First-principles data

| Formula | System | Method | Remark | Result |
|---|---|---|---|---|
| indium gallium oxide (amorphous, 3 In per 1 Ga) | O atom (bonded to 4 In at 2.10 to 2.36 Å), non-defective cell, melt-quench realization 7 | HSE06 on r2SCAN geometries | such values missed their lab check; a learned potential made the glass | ¹⁷O quadrupole coupling C_Q (eQV_zz/h) -2.91 MHz |
| Cl on O's site in amorphous In-Ga oxide (In:Ga = 1:1) | mean over sites | HSE06 (relaxed in HSE06) + transition-state theory with r2SCAN prefactors | a learned potential made the glass; not checked against measurements; a lower hop is often missed; one hop doesn't show how mobile it is | log₁₀(k/s⁻¹) for the lowest-barrier Cl hop to another site, q = +1, 100 °C -13.8; log₁₀(k/s⁻¹) for the lowest-barrier Cl hop to another site, q = +1, 250 °C -6.2; log₁₀(k/s⁻¹) for the lowest-barrier Cl hop to another site, q = +1, 400 °C -2.0 |
| amorphous In-Ga-Zn oxide (In:Ga:Zn = 3:2:1) | Ga atom (bonded to 4 O; 3.92 Å from the defect) at interstitial H (charge -1; as a hydroxyl; nearest metals Ga at 2.5 Å, In at 2.7 Å, In at 2.9 Å, In at 2.9 Å and In at 3.0 Å) | LAK on r2SCAN geometries | such values missed their lab check; a learned potential made the glass; it may ionize in a larger cell; metals trap two of the electrons, and in HSE06 such forms are almost never as stable as charge +1; includes a lasting rearrangement of the glass | ⁷¹Ga C_Q -19.6 MHz |
| clean Cu(111) | Al atom (bonded to 3 O, and to Cu of the surface) of intact adsorbed Al(OMe)3, 1.14 nm⁻² coverage | r2SCAN+rVV10 | - | d_min(Al–O) 1.70 angstrom; largest bond length d(Al–O) 1.77 angstrom; r(Al_ads–Cu_surf) 2.46 angstrom; perpendicular height above the outermost heavy atom of the adsorbate-free substrate 2.2 angstrom |